Calculated properties

Zn6MoWN8 [Pm], +1.5% biaxial strain in the (010) plane, other dimensions held
functional: MACE-MPA-0 (machine-learned potential)
energy relative to the unstrained cell: 5.177 meV/atom
mean in-plane stress, positive in tension: 4.231 GPa

Li8SiO6 [P63cm], sheared by +4.5% between the [11-20] and [1-100] axes
functional: DFT-PBEsol
energy relative to the unstrained cell: 3.097 meV/atom
shear stress: 2.481 GPa